The O_i (q = 0) defect in CuRhTi in #107 (27-atom cell, from the pure elements) was studied in PBEsol, where its formation energy E_f equals -1.45 eV. Within r²SCAN, AlTi2 in #194 is found to have an average volume per atom of 16.5 Å3/atom.